Q: What does ωB97M-V/SMD//B3LYP-D4 with no outer waters give for Cr(C$_2$HO$_4$)(H$_2$O)$_4$²⁺ (aq) (octahedral, quartet, ligand bound by 2 carboxyl O, protonated at carboxyl O; ligand, in any protonation state: oxalate)?
A: The Cr partial atomic charge (IAO) is 1.59 e, the q$_{IAO}$(oxalate) is -0.45 e, the IAO group charge averaged over the water ligands is 0.21 e, the maximum hydrogen IAO charge is 0.462 e and the atomic spin population of chromium is 2.93.